Computed values

At the DFT (r2SCAN) level, the (10-10) surface of Mg6La2Ge3 (P-62m) (21.3 Å film) shows an E_surf of 1.02 J m-2. At the DFT (r2SCAN) level, the (110) surface of Zr5NiZn4 (P4/mmm) (9.2 Å film) shows a mean nearest-neighbor separation of 2.744 Å, a slab thickness between the outermost nuclei of 7.237 Å and a minimum nearest-neighbour distance of 2.486 Å. According to MS-PBEl, the (110) surface of BaYPt2 (P4/mmm) (5.0 Å film) (remark: doubtful: it includes the strain energy of another functional's geometry) has an E_surf of 0.64 J m-2. According to DFT (PBEsol), sodium cadmium indium sulfide (NaCd2InS4) (I-42m) has an electron effective mass of 0.18 m0. At the DFT (r2SCAN) level, a (001)-oriented surface of HfGa2-type TiAl2 (6.0 Å film) shows a density of states within about 0.2 eV of the Fermi energy of 0.390 states/eV per atom. At the r²SCAN+SOC level, LaZnPS (R-3m) shows an orientationally averaged effective hole mass (harmonic average) of 0.463 m0. According to DFT (PBEsol), a neutral Bi interstitial in Ca2BiSb (R3m) (32-atom cell, from the pure elements) has a defect formation energy of 0.45 eV. According to WC, a neutral As interstitial in Al5As3Se3 (Pm) (33-atom cell, from the pure elements) (remark: doubtful: it includes the strain energy of another functional's geometry) has a defect formation energy of 1.88 eV. According to DFT (r2SCAN), a neutral O vacancy (site 1 of 2) in Zr8C4O3 (C2/m) (30-atom cell) has an average nearest-neighbor outward relaxation at the defect site of 0.009 Å and a displacement d_max of the most displaced host atom of 0.038 Å. According to DFT (r2SCAN), a (0001)-oriented surface of Sc-Pt-Zn-Ga compound ScPt2Zn2Ga2 (R-3m) (6.9 Å film) has a density of states within about 0.2 eV of the Fermi energy of 0.490 states/eV per atom. At the DFT (r2SCAN) level, a substitutional Bi impurity at the Se site in magnesium cadmium selenide (MgCdSe2) (P-4m2) (1 in 16) shows a ΔE_sub of 3.39 eV. At the PET-OMat-S (machine-learned potential) level, a (100)-oriented surface of samarium scandium silicide (SmScSi) (I4/mmm) (4.2 Å film) shows an E_surf of 0.94 J m-2.